Simulation summary

| Crystal | System | Theory | Remark | Shift of the electron barrier (doped less clean) [eV] |
|---|---|---|---|---|
| Ga in place of Si at the interface of Pt2Si(001) on Si(001) | 0.84×10¹⁴ per cm² | DFT-r2SCAN | another sort of site lies lower; an idealized interface; this method failed its lab check | 0.07 |